First-principles data

GW (G0W0 from r2SCAN) gives GaCl₃ (space group P2₁/c) (under an applied pressure of 8 GPa) a calculated direct band gap of 5.648 eV.
HSE06+D3(BJ) gives Hf₂SnSSe₅ (space group Cm) a calculated direct band gap of 1.755 eV.